First-principles data

Sc2InYN4 in No. 12 by PET-OMat-S (machine-learned potential) -> average volume per atom 12.7 Å³ per atom